Mg14ZnCoO16 (P4/mmm) by r²SCAN+U → O c-axis RMS displacement at 298 K 0.064 Å, 298 K rms displacement ⟨u_⊥c²⟩^(1/2) of oxygen atoms 0.064 Å
C6H5NO7PbS (P-1, triclinic), electron carriers by r²SCAN+SOC (remark: The electrons are so heavy that they may hop rather than move in bands, which the calculation assumes) → Seebeck coefficient at 300 K and a carrier concentration of 1e+18 cm⁻³ -698 μV K⁻¹, Seebeck coefficient at 300 K and a carrier concentration of 1e+19 cm⁻³ -500 μV K⁻¹, Seebeck coefficient at 300 K and a carrier concentration of 1e+20 cm⁻³ -302 μV K⁻¹, Seebeck coefficient at 300 K and a carrier concentration of 1e+21 cm⁻³ -101 μV K⁻¹
La2MgPdO6 (P2_1/c, monoclinic), p-type carriers by r²SCAN+SOC → Seebeck coefficient at 300 K and a carrier concentration of 1e+18 cm⁻³ 680 μV K⁻¹, Seebeck coefficient at 300 K and a carrier concentration of 1e+19 cm⁻³ 482 μV K⁻¹, Seebeck coefficient at 300 K and a carrier concentration of 1e+20 cm⁻³ 292 μV K⁻¹, Seebeck coefficient at 300 K and a carrier concentration of 1e+21 cm⁻³ 133 μV K⁻¹
Cu3(AsO4)2 (P-1, triclinic), for T = 600 K by r2SCAN meta-GGA → upper cut-off frequency enclosing 50% of the integrated spectral thermal conductivity κ(ω) 61 cm^-1, upper cut-off frequency enclosing 90% of the integrated spectral thermal conductivity κ(ω) 193 cm^-1
Ba3CaTi2O8 (P-3m1, trigonal) by r2SCAN meta-GGA (remark: has imaginary modes) → maximum imaginary frequency in the phonon spectrum (given as negative) -79 cm^-1, max. phonon frequency 896 cm^-1, highest zone-centre LO frequency 896 cm^-1
RbSc5Te8 (C2/m), at 300 K by r²SCAN+rVV10 → κ_L 1.0 W m-1 K-1, isotopically pure lattice thermal conductivity 1.1 W m-1 K-1, lattice thermal conductivity of a polycrystal with 100 nm grains 0.86 W m-1 K-1, phononic thermal diffusivity 0.82 mm²/s, isochoric heat capacity Cv 1.27 MJ/(m³ K), heat-capacity-weighted anharmonic phonon linewidth as a percentage of frequency 3.3
YOF (Pnma, orthorhombic) by r2SCAN meta-GGA → electronic contribution to the dielectric constant 3.15, vibrational part of the static dielectric constant 8.28, refractive index n 1.77, optical birefringence 0.134, sub-gap reflectivity R 0.078, electronic polarizability α_e 4.10 Å³ per formula unit; vs measured: YOF (orthorhombic): refractive index 1.76 (at 589 nm)
hexagonal Ge2Sb2Te5 (P-3m1) by r²SCAN+rVV10 → volume 29.9 Å3/atom
SrZrTeO6 (P-31c, trigonal) by r2SCAN meta-GGA → electron Fröhlich coupling constant 3.13, electron polaron binding energy 186 meV, e⁻ polaron eff. mass 1.7 m_0, hole–LO-phonon Fröhlich coupling α_h 5.88, mean LO phonon frequency ω_LO 59 meV
LaYIrO6 (P-31c, trigonal) by r2SCAN meta-GGA (remark: without LO-TO splitting) → highest Γ-point phonon frequency 716 cm^-1
LiBaB3S6 (Cc), holes by r²SCAN+SOC → Seebeck coefficient at 900 K and a carrier concentration of 1e+18 cm⁻³ 757 μV K⁻¹, Seebeck coefficient at 900 K and a carrier concentration of 1e+19 cm⁻³ 558 μV K⁻¹, Seebeck coefficient at 900 K and a carrier concentration of 1e+20 cm⁻³ 360 μV K⁻¹, Seebeck coefficient at 900 K and a carrier concentration of 1e+21 cm⁻³ 160 μV K⁻¹
MnGaAlSe4 (I-4, tetragonal) by r²SCAN+rVV10 and HSE06 → ω_LO,max 385 cm^-1